Calculated properties

Hf3 O8 Ti1 (P4̄3m, cubic)
functional: PBEsol
lowest optical phonon at the zone centre (negative if imaginary): 102.0 cm⁻¹
mean lattice thermal conductivity at 300 K: 3.840 W/(m K)
mean lattice thermal conductivity at 300 K with a single isotope of each element: 3.845 W/(m K)

NiAs-type titanium monoselenide, -2% equibiaxial strain in (112̄0)
functional: PET-MAD-S 1.6 (machine-learned potential)
lowest optical phonon at the zone centre (negative if imaginary): 178.8 cm⁻¹

diamond (carbon), shear strain of +1.12% between the [001] and [110] directions
functional: HSE06
lowest optical phonon at the zone centre (negative if imaginary): 1358 cm⁻¹

Mn2Fe4Al3In3 (I4/mmm)
functional: r2SCAN
lowest optical phonon at the zone centre (negative if imaginary): 75.69 cm⁻¹